compound, case, functional, remark, result
Si3N4 on polar-face Al0.25Ga0.75N, N atom (bonded to 1 N at 1.61 Å and 3 Si at 1.74 to 1.99 Å; 1.6 Å from the defect's centre; 4.7 Å into the amorphous Si3N4 from the interface at the metal face (0001) of Al0.25Ga0.75N) at an N dangling bond (backed by two Si) (charge +1; 3.5 Å into the amorphous Si3N4 from the interface at the metal face (0001) of Al0.25Ga0.75N) in a stack, r2SCAN ΔSCF on HSE06 geometries, atoms' shifts narrowly missed their lab check; one small model of the interface; includes this model's interface dipole, ΔE_B(N 1s) with respect to the mean E_B inside the Al0.25Ga0.75N without the defect 2.91 eV
Si3N4/Si(001) interface, N atom (bonded to 1 H at 1.02 Å and 2 Si at 1.75 to 1.76 Å; 0.5 Å into the Si from the interface) in a stack, HSE06 ΔSCF, atoms' shifts narrowly missed their lab check; one small model of the interface; includes this model's interface dipole, N 1s BE shift (reference: mean peak position inside the amorphous Si3N4 film) 0.04 eV
SiO2 on the Si3N4 substrate, N atom (bonded to 3 Si at 1.67 to 1.78 Å; 2.8 Å from the defect's centre; 6.5 Å into the amorphous Si3N4 from the interface) at an N vacancy (charge +1; 4.6 Å into the amorphous Si3N4 from the interface) in a stack, PBEsol ΔSCF on HSE06 geometries, atoms' shifts narrowly missed their lab check; one small model of the interface, "nitrogen 1s binding energy minus its average over the interior of the amorphous Si3N4 lacking the defect -0.72 eV; initial-state N 1s CLS vs. the mean line of the defect-free a-Si3N4 interior -0.77 eV; total minus initial-state N 1s BE shift, both measured from the mean line inside the amorphous Si3N4 with the defect absent 0.05 eV"
beta-silicon nitride, "Ge–O complex (Ge_{Si}–O_{N}), charge +1, on the N site with 3 Si at 1.73 Å, atom: N with 2 Si at 1.73 to 1.74 Å and 1 Ge at 1.79 Å, 1.8 Å from the defect", r2SCAN ΔSCF, such values missed their lab check, nitrogen 1s core-electron binding energy minus its value at the same site in the defect-free lattice 0.77 eV; N 1s core-level shift with respect to the site-averaged pristine bulk value 0.87 eV; initial-state contribution to the N 1s core-level shift relative to the same site in the perfect crystal 0.92 eV; final-state contribution to the N 1s core-level shift relative to the same site in the perfect crystal -0.15 eV
"SiO2(101) (α-cristobalite, single SiOH: 4.9 nm⁻²)", "N atom (in C6H21HfN3O4Ta; bonded to 2 C and Hf; one of 3 alike) of the adsorbed product of the step Ta-O-H* + Hf(NMe2)4 → Ta-O-Hf(NMe2)3* + HNMe2 (earlier: TaCl5 binds at O-H and loses Cl as HCl, then H2O replaces the grafted group's Cl with OH, releasing HCl (four times)), coverage 0.61 per nm²", PBEsol ΔSCF on r2SCAN+rVV10 geometries, not checked against measurements; the product may have lower forms, N 1s XPS chemical shift vs. N bonded to 2 C and one Hf in gaseous tetrakis(dimethylamido)hafnium 0.12 eV
clean α-Al2O3(0001), "N atom (bonded to 2 C and Si) of intact adsorbed SiH(NMe2)3, coverage 0.73 per nm²", HSE06 ΔSCF on r2SCAN+rVV10 geometries, not checked against measurements, N 1s core-level shift (CLS) referenced to N with 2 C and one Si as bonded neighbors in the free tris(dimethylamino)silane (3DMAS) molecule 1.04 eV
hydroxylated m-HfO2(-111) with terminal and bridging OH coverages of 2.3 and 2.3 nm⁻², "N atom (bonded to 2 C, and to Hf of the surface) of intact adsorbed pyridine, coverage 0.76 per nm²", HSE06 ΔSCF on r2SCAN+rVV10 geometries, not checked against measurements, core-level N 1s binding-energy shift (relative to N bonded to 2 C in gaseous pyridine) 0.60 eV
"Ru(0001), with a quarter layer of O in hcp hollows (2×2)", "N atom (bonded to 2 C and Zr; one of 2 alike) of intact adsorbed ZrCp(NMe2)3, coverage 0.99 per nm²", PBEsol ΔSCF on r2SCAN+rVV10 geometries, not checked against measurements; the hole is probably overscreened in this small cell, "ΔE_B(N 1s) relative to N bound to 2 C and Zr in CpZr(NMe2)3 vapor, vacuum-referenced by adding the adsorbate-free surface's work function 0.31 eV"